Task: estimate the r²SCAN+rVV10 result for AuAsO2 (C2).
Answer: mean Bader basin volume (Au) 27.1 Å³, mean Bader basin volume (As) 11.4 Å³ and mean Bader basin volume (O) 15.1 Å³

Task: estimate the r²SCAN+rVV10 result for the 121Sb Mössbauer spectrum of La<sub>3</sub>HfSb<sub>5</sub> (#193).
Answer: mean isomer shift against InSb 0.39 mm/s

Q: What does r2SCAN give for La2RhPt3Sn4 (P-4m2)?
A: The reflectance (450 nm) is 39 %, the reflectance (550 nm) is 51 %, the reflectance (633 nm) is 51 % and the reflectance (650 nm) is 51 %.

Task: estimate the r2SCAN result for YIrSi<sub>3</sub> (#107).
Answer: field gradient Vzz (Y) 2.25 ×10²¹ V/m² and field gradient's asymmetry (Y) 0.00

Task: estimate the r2SCAN result for V6CrAl (Amm2).
Answer: nearest neighbours (V–V) 2.49 Å, nearest neighbours (V–Cr) 2.54 Å and nearest neighbours (V–Al) 2.60 Å

Q: What does r²SCAN+rVV10 give for Mg2Cd2TeSe3 (C2)?
A: The electron density of states mass is 0.17 m_e, the effective density of conduction states at 300 K is 1.8e+18 per cm³, the distance to the next conduction band is 1.38 eV, the hole mass is 0.91 m_e, the hole density of states mass is 1.5 m_e and the effective density of valence states at 300 K is 4.5e+19 per cm³.

Q: What does r2SCAN give for Sc<sub>4</sub>RhPt<sub>3</sub> (#123)?
A: The interband ε2 (3 eV) is 4.2 and the interband ε2 (5 eV) is 16.

Task: estimate the r2SCAN result for D022-scandium trialuminide.
Answer: states at the Fermi level 0.47 per eV per atom